Computed values

We ran r²SCAN on K2PaTeO6 in #99 and found that its bare plasma frequency ωpl is 1.83 eV, its square root of the mean-square Fermi velocity is 3.74 ×10⁵ m/s, its ρ·λ is 58.2 ×10⁻¹⁶ Ω m², its minimum plasma frequency is 1.13 eV, its max. plasma freq. is 2.74 eV and its ρλ product along the best axis is 26.6 ×10⁻¹⁶ Ω m².